Simulation summary

Cl on O's site in amorphous In-Ga-Zn oxide (In:Ga:Zn = 2:3:1) (at an O site originally bonded to Ga at 1.84 Å, Ga at 1.85 Å, In at 2.16 Å) was studied in HISS (remark: a learned potential made the glass; not checked against measurements; one site in one model), where its reaction energy of filling the O vacancy (negative if favourable) (from ½Cl2, charge 0 when empty and +1 when filled, Fermi level at the conduction band minimum) equals -1.84 eV and its reaction energy of filling the O vacancy (negative if favourable) (from ½Cl2, charge +2 when empty and +1 when filled, Fermi level at the conduction band minimum) equals -2.86 eV.

Within DD-PBE0, fluorine incorporated in place of oxygen in an amorphous In-Zn-O network (In-to-Zn ratio of 1 to 5) (at an O site originally bonded to Zn at 2.02 Å, Zn at 2.04 Å, Zn at 2.05 Å, In at 2.30 Å) (remark: a learned potential made the glass; not checked against measurements; one site in one model) is found to have a reaction energy of filling the O vacancy (negative if favourable) (from ½F2, charge 0 when empty and +1 when filled, Fermi level at the conduction band minimum) of -4.46 eV and a reaction energy of filling the O vacancy (negative if favourable) (from ½F2, charge +2 when empty and +1 when filled, Fermi level at the conduction band minimum) of -4.90 eV.

Within HSE06 (relaxed in HSE06), nitrogen incorporated in place of oxygen in an amorphous In-Ga-O network (In-to-Ga ratio of 1 to 1) (at an O site originally bonded to Ga at 1.83 Å, In at 2.09 Å, In at 2.10 Å) (remark: a learned potential made the glass; not checked against measurements, and a related check on crystals missed; one site in one model) is found to have a reaction energy of filling the O vacancy (negative if favourable) (from ½N2, charge +2 when empty and -1 when filled, Fermi level at the conduction band minimum) of 0.85 eV.

Within r2SCAN, Cl on O's site in amorphous InGaZnO4 (cooled at 3 K/ps) (mean over sites) (remark: a learned potential made the glass; not checked against measurements) is found to have a reaction energy of filling the O vacancy (negative if favourable) (from ½Cl2, charge 0 when empty and +1 when filled, Fermi level at the conduction band minimum) of -2.10 eV and a reaction energy of filling the O vacancy (negative if favourable) (from ½Cl2, charge +2 when empty and +1 when filled, Fermi level at the conduction band minimum) of -1.77 eV.

fluorine incorporated in place of oxygen in an amorphous In-Ga-O network (In-to-Ga ratio of 2 to 1) (at an O site originally bonded to Ga at 1.86 Å, Ga at 1.94 Å, In at 2.26 Å) was studied in r2SCAN (remark: a learned potential made the glass; not checked against measurements; one site in one model), where its reaction energy of filling the O vacancy (negative if favourable) (from ½F2, charge 0 when empty and +1 when filled, Fermi level at the conduction band minimum) equals -5.58 eV and its reaction energy of filling the O vacancy (negative if favourable) (from ½F2, charge +2 when empty and +1 when filled, Fermi level at the conduction band minimum) equals -3.80 eV.

Within DD-PBE0, the nitrogen-on-oxygen substitutional defect in amorphous indium-gallium-zinc oxide (In:Ga:Zn molar ratio of 5:1:3) (at an O site originally bonded to Ga at 1.92 Å, Zn at 2.14 Å, In at 2.26 Å, In at 2.28 Å) (remark: a learned potential made the glass; not checked against measurements, and a related check on crystals missed; one site in one model) is found to have a reaction energy of filling the O vacancy (negative if favourable) (from ½N2, charge 0 when empty and -1 when filled, Fermi level at the conduction band minimum) of -0.87 eV and a reaction energy of filling the O vacancy (negative if favourable) (from ½N2, charge +2 when empty and -1 when filled, Fermi level at the conduction band minimum) of -0.96 eV.

Within HSE06, fluorine incorporated in place of oxygen in an amorphous Ga-Zn-O network (Ga-to-Zn ratio of 1 to 5) (at an O site originally bonded to Zn at 1.89 Å, Zn at 1.94 Å, Zn at 1.96 Å, Zn at 2.19 Å) (remark: a learned potential made the glass; not checked against measurements; one site in one model) is found to have a reaction energy of filling the O vacancy (negative if favourable) (from ½F2, charge 0 when empty and +1 when filled, Fermi level at the conduction band minimum) of -3.65 eV and a reaction energy of filling the O vacancy (negative if favourable) (from ½F2, charge +2 when empty and +1 when filled, Fermi level at the conduction band minimum) of -4.44 eV.

the nitrogen-on-oxygen substitutional defect in amorphous indium-gallium-zinc oxide (In:Ga:Zn molar ratio of 1:1:4) (at an O site originally bonded to Zn at 1.91 Å, Zn at 1.95 Å, Zn at 1.96 Å, In at 2.18 Å) was studied in HSE06 (relaxed in HSE06) (remark: a learned potential made the glass; not checked against measurements, and a related check on crystals missed; one site in one model), where its reaction energy of filling the O vacancy (negative if favourable) (from ½N2, charge 0 when empty and -1 when filled, Fermi level at the conduction band minimum) equals 0.84 eV and its reaction energy of filling the O vacancy (negative if favourable) (from ½N2, charge +2 when empty and -1 when filled, Fermi level at the conduction band minimum) equals 0.48 eV.

Within HSE06 (relaxed in HSE06), the nitrogen-on-oxygen substitutional defect in amorphous indium-gallium-zinc oxide (In:Ga:Zn molar ratio of 1:1:2) (at an O site originally bonded to Zn at 1.92 Å, Zn at 1.95 Å, In at 2.11 Å) (remark: a learned potential made the glass; not checked against measurements, and a related check on crystals missed; one site in one model) is found to have a reaction energy of filling the O vacancy (negative if favourable) (from ½N2, charge 0 when empty and -1 when filled, Fermi level at the conduction band minimum) of 0.79 eV and a reaction energy of filling the O vacancy (negative if favourable) (from ½N2, charge +2 when empty and -1 when filled, Fermi level at the conduction band minimum) of 0.46 eV.

chlorine incorporated in place of oxygen in an amorphous In-Ga-O network (In-to-Ga ratio of 1 to 2) (at an O site originally bonded to Ga at 1.83 Å, In at 2.06 Å, In at 2.15 Å) was studied in DD-PBE0 (remark: a learned potential made the glass; not checked against measurements; one site in one model), where its reaction energy of filling the O vacancy (negative if favourable) (from ½Cl2, charge 0 when empty and +1 when filled, Fermi level at the conduction band minimum) equals -0.61 eV and its reaction energy of filling the O vacancy (negative if favourable) (from ½Cl2, charge +2 when empty and +1 when filled, Fermi level at the conduction band minimum) equals -1.82 eV.

the nitrogen-on-oxygen substitutional defect in amorphous indium-gallium-zinc oxide (In:Ga:Zn molar ratio of 3:1:2) (at an O site originally bonded to Ga at 1.85 Å, Zn at 2.02 Å, Zn at 2.05 Å, In at 2.11 Å) was studied in HISS (remark: a learned potential made the glass; not checked against measurements, and a related check on crystals missed; one site in one model), where its reaction energy of filling the O vacancy (negative if favourable) (from ½N2, charge 0 when empty and -1 when filled, Fermi level at the conduction band minimum) equals 0.51 eV and its reaction energy of filling the O vacancy (negative if favourable) (from ½N2, charge +2 when empty and -1 when filled, Fermi level at the conduction band minimum) equals 0.62 eV.

nitrogen incorporated in place of oxygen in an amorphous Ga-Zn-O network (Ga-to-Zn ratio of 2 to 1) (at an O site originally bonded to Ga at 1.84 Å, Ga at 1.86 Å, Ga at 1.87 Å) was studied in HSE06 (relaxed in HSE06) (remark: a learned potential made the glass; not checked against measurements, and a related check on crystals missed; one site in one model), where its reaction energy of filling the O vacancy (negative if favourable) (from ½N2, charge 0 when empty and -1 when filled, Fermi level at the conduction band minimum) equals -1.44 eV and its reaction energy of filling the O vacancy (negative if favourable) (from ½N2, charge +2 when empty and -1 when filled, Fermi level at the conduction band minimum) equals -3.31 eV.